DFT results

the reaction AlH2(hfac)* → AlH(hfac)* + H* on Cu(111), hfac: hexafluoroacetylacetonate
functional: harmonic transition-state theory on optB88-vdW//rev-vdW-DF2
remark: the same calculation in rev-vdW-DF2 missed its lab check on barriers; the saddle is mainly another motion than the bond's breaking
log10 of the reverse rate constant in s⁻¹ at 300 °C, per site at unit coverages: 10.7
log10 of the fraction of gas-phase collisions with the surface that lead to reaction at 300 °C: 0.0

CHC* → C2* + H* on Ru(0001) precovered with 11.8 F/nm², surface cell area 1.02 nm²
functional: harmonic transition-state theory on RPBE//rev-vdW-DF2
remark: the layer rearranges into a higher form than its reference, and a lower one may exist
log10 of the reverse rate constant in s⁻¹ at 300 °C, per site at unit coverages: 7.3

the reaction CH3OH* + F* → CH3O* + HF* on Rh(111) precovered with 9.9 F per nm², 1.01 nm² cell
functional: harmonic transition-state theory on RPBE//rev-vdW-DF2
remark: an adsorbed state may be short-lived
log10 of the reverse rate constant in s⁻¹ at 300 °C, per site at unit coverages: 4.1

elementary step SiH$_2$I$_2$(ads) → SiH$_2$I(ads) + I(ads) on NiSi(111) terminated by both Ni and Si, at a 1-dimethylamino-2-propoxide precoverage of 1.9 nm⁻², 1.54 nm² cell, dmap: 1-dimethylamino-2-propoxide
functional: harmonic transition-state theory on RPBE//rev-vdW-DF2
remark: the layer has a lower arrangement that the search missed
log10 of the reverse rate constant in s⁻¹ at 300 °C, per site at unit coverages: -10.9
log10 of the reactive sticking coefficient at 300 °C, neglecting site blocking by the layer: -8.7

the reaction cyclo[C(CH3)(SiI3)CHCHCHCH]* → (MeCp)* + SiI3* on Sc/Si-terminated ScSi(010) (axes c < a < b)
functional: harmonic transition-state theory on r2SCAN+rVV10//rev-vdW-DF2
remark: the same calculation in rev-vdW-DF2 missed its lab check on barriers; it probably has a faster way to split; only an estimate, as no saddle converged; a reactant or product has no intact minimum
log10 of the reverse rate constant in s⁻¹ at 300 °C, per site at unit coverages: -18.2

the reaction Ti(HI)(NH)I3* → Ti(NH)I3* + HI* on N/Ti-terminated TiN(100)
functional: harmonic transition-state theory on RPBE//rev-vdW-DF2
remark: a lower minimum than the products' lies just after the saddle
log10 of the reverse rate constant in s⁻¹ at 300 °C, per site at unit coverages: 12.6

decomposition of adsorbed CNH into adsorbed NH and adsorbed C on Al/Cu-terminated θ-CuAl$_2$(101)
functional: harmonic transition-state theory on optB88-vdW//rev-vdW-DF2
remark: the same calculation in rev-vdW-DF2 missed its lab check on barriers; the surface itself rearranges
log10 of the reverse rate constant in s⁻¹ at 300 °C, per site at unit coverages: -1.3

the reaction Al(acac)I2* → AlI2* + acac* on Al-terminated NiAl(100), acac: acetylacetonate
functional: harmonic transition-state theory on RPBE//rev-vdW-DF2
remark: an adsorbate has partly split; a lower path, on which other bonds change too, may exist; only an estimate, as no saddle converged
log10 of the reverse rate constant in s⁻¹ at 300 °C, per site at unit coverages: 7.0